DFT results

When gaseous GeS2 (name: germanium disulfide) is calculated with r2SCAN-D4//ωB97X-D3(BJ) (remark: this method's mean absolute error is over its lab check's limit), the vertical ionization energy is 9.86 eV. When gaseous GaMeF2 (name: difluoro(methyl)gallium) is calculated with r2SCAN-D4//ωB97X-D3(BJ) (remark: this method's mean absolute error is over its lab check's limit), the vertical ionization energy is 11.71 eV. When gaseous ZnBrI (name: bromoiodozinc) is calculated with CCSD(T)//ωB97X-D3(BJ), the vertical ionization energy is 9.99 eV. When gaseous SiH2(NCMe) (name: (acetonitrile)dihydridosilicon) is calculated with B2GP-PLYP-D3(BJ)//ωB97X-D3(BJ) (remark: not checked against measurements), the vertical ionization energy is 7.21 eV, the adiabatic ionization energy is 6.62 eV, the adiabatic electron affinity (the anion is in loosely held pieces) is 0.58 eV and the anion vertical detachment energy (the anion is in loosely held pieces) is 1.49 eV. We ran PBE0-D3(BJ)//ωB97X-D3(BJ) on gaseous BeS (name: beryllium monosulfide) (remark: not checked against measurements) and found that its vertical ionization energy is 9.17 eV, its adiabatic ionization energy is 9.03 eV, its vertical electron affinity is 2.36 eV, its adiabatic electron affinity is 2.44 eV and its anion vertical detachment energy is 2.49 eV. When gaseous RhF2(OH) (name: difluoro(hydroxo)rhodium) is calculated with B2GP-PLYP-D3(BJ)//ωB97X-D3(BJ) (remark: not checked against measurements), the vertical ionization energy is 10.71 eV, the vertical electron affinity is 2.48 eV, the adiabatic electron affinity is 2.98 eV and the anion vertical detachment energy is 3.50 eV. When gaseous ZrCp(OH)2 (name: (cyclopentadienyl)dihydroxozirconium) is calculated with r2SCAN-D4//ωB97X-D3(BJ) (remark: not checked against measurements), the vertical ionization energy is 6.02 eV and the adiabatic ionization energy is 5.98 eV. We ran B2GP-PLYP-D3(BJ)//ωB97X-D3(BJ) on gaseous ReS2 (name: rhenium disulfide) (remark: not checked against measurements; spin-contaminated) and found that its vertical ionization energy is 9.05 eV. We ran PBE0-D3(BJ)//ωB97X-D3(BJ) on gaseous InCl2(OtBu) (name: (tert-butoxo)dichloroindium) (remark: not checked against measurements) and found that its vertical ionization energy is 9.82 eV, its vertical electron affinity is 0.80 eV, its adiabatic electron affinity is 2.07 eV and its anion vertical detachment energy is 3.23 eV. When gaseous Si(iBu)F3 (name: trifluoro(isobutyl)silane) is calculated with PBE0-D3(BJ)//ωB97X-D3(BJ) (remark: not checked against measurements), the vertical ionization energy is 11.20 eV and the adiabatic ionization energy is 10.15 eV. We ran ωB97M-V//ωB97X-D3(BJ) on gaseous WF6(NHMe2) (name: (dimethylamine)hexafluorotungsten) (remark: not checked against measurements) and found that its vertical ionization energy is 11.81 eV, its adiabatic ionization energy (the cation is in loosely held pieces) is 8.59 eV, its vertical electron affinity is 1.73 eV, its adiabatic electron affinity (the anion is in loosely held pieces) is 2.79 eV and its anion vertical detachment energy (the anion is in loosely held pieces) is 3.99 eV. When gaseous Ni(C2H4)(CO) (name: carbonyl(ethylene)nickel) is calculated with B2GP-PLYP-D3(BJ)//ωB97X-D3(BJ) (remark: not checked against measurements; the double hybrid and the other functionals disagree), the vertical ionization energy is 8.72 eV and the adiabatic ionization energy is 8.41 eV.